Computed values

* amorphous indium-gallium oxide (2:1 In:Ga), Ga atom (bonded to 5 O; 3.75 Å from the defect) at an O vacancy holding one H (charge +1; as H on metal; the missing O was bonded to 4 In; nearest metals In at 2.2 Å, In at 2.2 Å, In at 2.4 Å, In at 2.6 Å and In at 3.6 Å): r2SCAN meta-GGA (remark: not checked against measurements; a learned potential made the glass; without the cell's charged background, about 0.2 eV higher per unit of positive charge; with the core hole its sign may differ) initial-state gallium 1s core-electron binding energy minus its mean value in the film without defects -0.49 eV, initial-state Ga 1s core-level binding energy shift relative to the same atom in the defect-free structure 0.06 eV
* amorphous In-Ga-Zn oxide (In:Ga:Zn = 1:4:1), Ga atom (bonded to 6 O; 3.83 Å from the defect) at an O vacancy holding one H (charge -1; as H on metal; the missing O was bonded to 2 Ga; nearest metals Ga at 1.9 Å, Ga at 2.3 Å, Zn at 2.6 Å, Ga at 2.9 Å and Zn at 3.0 Å): r2SCAN meta-GGA (remark: not checked against measurements; a learned potential made the glass; metals trap two of the electrons, and in HSE06 such forms are almost never as stable as charge +1; without the cell's charged background, about 0.2 eV higher per unit of positive charge; with the core hole its sign may differ) initial-state gallium 1s core-electron binding energy minus its mean value in the film without defects -0.76 eV, initial-state Ga 1s core-level binding energy shift relative to the same atom in the defect-free structure -0.15 eV
* amorphous Ga-Zn oxide (Ga:Zn = 1:1), Ga atom (with a share of the trapped electrons; neighbours O at 1.87, 1.89 and 1.96 Å; nearest metal Zn at 2.37 Å; 2.72 Å from the defect) at an O vacancy holding one H (charge -1; as H on metal; the missing O was bonded to 1 Ga and 2 Zn; nearest metals Zn at 1.5 Å, Zn at 2.1 Å, Ga at 2.7 Å, Ga at 2.9 Å and Ga at 3.4 Å): r2SCAN meta-GGA (remark: not checked against measurements; a learned potential made the glass; metals trap two of the electrons; without the cell's charged background, about 0.2 eV higher per unit of positive charge; with the core hole its sign may differ) initial-state gallium 1s core-electron binding energy minus its mean value in the film without defects -0.58 eV, initial-state Ga 1s core-level binding energy shift relative to the same atom in the defect-free structure -0.48 eV
* amorphous gallium-zinc oxide (2:1 Ga:Zn), Ga atom (bonded to 5 O; to 4 O without the defect; 2.43 Å from the defect) at interstitial H (charge -1; as a hydroxyl; nearest metals Ga at 2.4 Å, Zn at 2.7 Å, Ga at 2.8 Å, Ga at 3.0 Å and Ga at 3.0 Å): r2SCAN meta-GGA (remark: not checked against measurements; a learned potential made the glass; metals trap two of the electrons; without the cell's charged background, about 0.2 eV higher per unit of positive charge; with the core hole its sign may differ) initial-state gallium 1s core-electron binding energy minus its mean value in the film without defects -0.26 eV, initial-state Ga 1s core-level binding energy shift relative to the same atom in the defect-free structure -0.42 eV